(0001) face of hexagonal-phase La₂O₃ after hydroxylation, with OH at an areal density of 10.0 nm⁻², C atom (in C9H24HfN3; bonded to 3 H and N; one of 3 alike) of the adsorbed product of the step O-H* + Hf(NEtMe)4 → O-Hf(NEtMe)3* + HNEtMe, at a coverage of 0.83/nm²; r²SCAN ΔSCF on r²SCAN+rVV10 geometries (remark: not checked against measurements; one of several forms of this termination; the surface is metastable, as it has a lower form; the product may have lower forms); ground-state (initial-state) contribution to the C 1s binding-energy shift relative to C bonded to 3 H and N in gaseous Hf(NEtMe)4, averaged over 4 such atoms: -0.67 eV